{"compound": "CuMnFeO4", "space_group": "No. 91", "method": "r2SCAN+U shifted to the HSE06 gap", "refractive index perpendicular to the c axis at 589 nm": 2.21, "real part of the refractive index for E ∥ c at 589 nm": 2.04}
{"compound": "YSc3", "space_group": "No. 194", "method": "DFT-r2SCAN", "rigidity modulus [GPa]": 32.7, "modulus of elasticity [GPa]": 80.9, "Poisson ratio": 0.24, "density ρ [g cm⁻³]": 3.43, "bulk modulus under hydrostatic loading [GPa]": 51.5, "universal elastic anisotropy (AU)": 0.11}
{"compound": "La3Fe2Ga3", "space_group": "C2/m", "method": "DFT-r2SCAN", "mean combined spin moment of each Fe atom and the polarization it induces [Bohr magnetons]": 1.77}
{"compound": "Cu2AuGaSe4", "space_group": "No. 121", "method": "DFT-r2SCAN", "Bader partial charge averaged over Cu sites [e]": 0.49, "Bader partial charge averaged over Au sites [e]": 0.09, "Bader partial charge averaged over Ga sites [e]": 1.03, "Bader partial charge averaged over Se sites [e]": -0.52}
{"compound": "Sr2NiCu3As4", "space_group": "No. 115", "method": "DFT-r2SCAN", "volume [Å³ per atom]": 18.3}
{"compound": "YPdZn2", "space_group": "Cmcm", "method": "DFT-r2SCAN", "electric field gradient Vzz at Y [×10²¹ V/m²]": 4.58, "asymmetry parameter η of the Y EFG tensor": 0.51, "electric field gradient Vzz at Pd [×10²¹ V/m²]": 11.2, "asymmetry parameter η of the Pd EFG tensor": 0.11, "magnitude of the Pd quadrupole coupling constant [MHz]": 179, "highest Pd NQR frequency [MHz]": 53.7}
{"compound": "Rb2Na4ZnSn2", "space_group": "No. 12", "method": "DFT-r2SCAN", "first-neighbor distance r(Zn–Sn) [Å]": 2.57, "first-neighbor distance r(Na–Zn) [Å]": 3.19, "first-neighbor distance r(Rb–Na) [Å]": 3.48}
{"compound": "MoCuAl2", "space_group": "No. 65", "method": "DFT-r2SCAN", "colour parameter L*": 78, "a* coordinate in CIELAB color space": -2, "b* coordinate in CIELAB colour space": 2, "C*": 3}
{"compound": "CaC2O4N4H6", "space_group": "No. 14", "method": "r2SCAN + SOC", "valence-band spin splitting Δv [meV]": 0.00, "valence-band spin-splitting strength αv [eV Å]": 0.00, "spin splitting of the conduction band [meV]": 0.00, "conduction band spin splitting parameter αc [eV Å]": 0.00}
{"compound": "GaCrTe3", "space_group": "No. 11", "method": "DFT-HSE06", "computed VBM–CBM gap [eV]": 0.50}
{"compound": "MgCdZn2Se4", "space_group": "No. 121", "method": "GW (G0W0 from r2SCAN)", "computed minimum direct energy gap [eV]": 2.82, "quasiparticle residue at the top of the valence band": 0.78, "CBM quasiparticle weight Z": 0.81, "computed energy gap including spin-orbit interaction [eV]": 2.70, "computed direct band gap with SOC [eV]": 2.70}
{"compound": "C10H13CuN3O7", "space_group": "P-1", "method": "r2SCAN+rVV10", "nitrogen 2p occupation number per atom": 3.6, "nitrogen 2p band centre (filled states only, valence band top at zero) [eV]": -5.50, "hydrogen 1s occupation number per atom": 0.5, "hydrogen 1s band centre (filled states only, valence band top at zero) [eV]": -6.83, "copper 3d occupation number per atom": 9.3, "copper 3d band centre (filled states only, valence band top at zero) [eV]": -1.93}